* monoanion [Sn(C$_{6}$H$_{4}$O$_{2}$)(OH)$_{3}$(H$_{2}$O)]⁻ in water solution, octahedral, singlet, ligand bound by 2 phenolic O; ligand, in any protonation state: catecholate: ωB97M-V/SMD//B3LYP-D4 with 12 explicit outer waters total intrinsic atomic orbital charge on the outer waters -0.35 e